rVV10 predicts that a neutral vacant platinum site (Va(Pt)) (next to 2 Ge and 10 Pt) in Pt₇Ge in Fm-3m (calculated in a cell of 32 atoms) has an electronic DOS in a window of about ±0.4 eV centered on the Fermi energy of 0.930 states/eV per atom.

r2SCAN+D3(BJ) gives a neutral niobium-on-aluminum antisite (Nb(Al)) in aluminum niobate in C2/c (calculated in a cell of 24 atoms) a total spin magnetic moment of the cell of 2 Bohr magnetons.

BEEF-vdW gives erbium in P6₃/mmc a net magnetic moment μ of 2.56 μ_B/atom. In experiments on it, the saturation moment per atom is 9.1 μB (0 K).

r²SCAN gives NbTa in Fd-3m a lattice constant a of 6.611 Å.

PET-OMat-S (machine-learned potential) gives hafnium at the zirconium position (Hf(Zr)) in ZrCu₂Cs₂Te₄ in C222 (1 out of 4) a substitution energy of 0.24 eV.

r²SCAN predicts that Al₄CoRh₂Pt in C2/m (remark: doubtful: the cells may differ in a second way, such as a distortion that only some of them made, so their differences needn't come from the stated change) has a lattice constant a of 7.508 Å, a unit-cell parameter b of 4.062 Å and a c-axis lattice parameter of 7.531 Å.

GGA-PBEsol predicts that sulfur at the phosphorus position (S(P)) (site 2 of 2) in Al₄In₃P₂As₅ in P1 (1 out of 4) has a calculated largest energy gap near the Fermi level of 0.912 eV and a calculated E_LUMO − E_HOMO of 0.000 eV.

HSE gives HgAg₂GeS₃Se in Cm a minimum nearest-neighbour distance of 2.233 Å.

r²SCAN predicts that S substituting for Se (4-fold site) in CaCr2Se4 in P2/m (1 in 16) has a total spin magnetic moment of the cell of 24 Bohr magnetons and a largest single-site spin moment (m_max) of 3.089 Bohr magnetons.

DFT-LDA predicts that a neutral zinc-on-magnesium antisite (Zn(Mg)) in Zn₃MgSeTe₃ in Pmm2 (relative to the pure elements, supercell of 32 atoms) (remark: doubtful: it includes the strain energy of another functional's geometry) has a defect formation energy of 1.05 eV.

GGA-PBEsol predicts that the (101) surface of FeCo3Ga2 in P4/mmm (10.8 Å film) has a work function of 4.32 eV.

SCAN gives Zr₄YO₉ in P1 (remark: doubtful: the average over energy may be far from the value at the Fermi level itself, and can even change the other way) an electronic DOS in a window of about ±0.4 eV centered on the Fermi energy of 0.294 states/eV per atom.

r²SCAN predicts that a neutral vacant germanium site (Va(Ge)) (site 1 of 2) in GeSi₃ in P-4m2 (calculated in a cell of 48 atoms) (remark: doubtful: a label or description may not fit the structure that was computed) has a mean outward relaxation of the nearest neighbours around the defect of -0.641 Å and a max. displacement of host atoms of 2.448 Å.

WC predicts that the Ag₅HfMg₄ (101) surface in P4/mmm (thickness t = 6.3 Å) (remark: doubtful: it includes the strain energy of another functional's geometry) has a surface energy σ of 1.44 J m-2.

HSE predicts that Ni₃ZrHf in Cmc2₁ has an electronic DOS in a window of about ±0.4 eV centered on the Fermi energy of 0.698 states/eV per atom and a formation energy referenced to the Cmce phases of Zr₂Ni₃ and Hf₂Ni₃ of -0.314 meV per atom.

OFR2 predicts that InAg₂Au in I4/mmm (remark: doubtful: it includes the strain energy of another functional's geometry) has a ΔE_f of -0.12 eV atom⁻¹.

rVV10 gives an isolated sheet of Pt₃Zr₂Se₁₀ in C2/m (layer count 2) a cleavage energy of 0.45 J m-2.

DFT-LDA predicts that the (100) surface of Hg3ZnSe4 in I-42m (15.0 Å film) (remark: doubtful: it includes the strain energy of another functional's geometry) has a surface energy σ of 0.76 J m-2.

sX-LDA predicts that the MoRb₂O₂S₂ (001) surface in C2/c (thickness t = 12.7 Å) has a CBM depth below vacuum of 3.35 eV.

rVV10 predicts that Co₂Se₂BrCl in P-1 (remark: doubtful: it relaxed to a cell whose proportions differ from the given one's by over 8%) has a ΔE_f of -0.52 eV atom⁻¹.

GAM gives the orthorhombic ruthenium diboride (100) surface (thickness t = 18.5 Å) an electronic DOS in a window of about ±0.2 eV centered on the Fermi energy of 0.241 states/eV per atom.

GGA-PBEsol gives a neutral vacant magnesium site (Va(Mg)) (next to 3 Se and 1 Te) in Cd₄Mg₂Se₃Te₃ in Cm (relative to the pure elements, supercell of 36 atoms) a defect formation energy of 4.03 eV.

HSE gives Mg4In3Ga in P4/mmm an electronic DOS in a window of about ±0.2 eV centered on the Fermi energy of 0.320 states/eV per atom.

DFT-LDA gives the (010) surface of LaTeO4F in C2/m (7.6 Å film) (remark: doubtful: it includes the strain energy of another functional's geometry) a surface energy σ of 0.41 J m-2.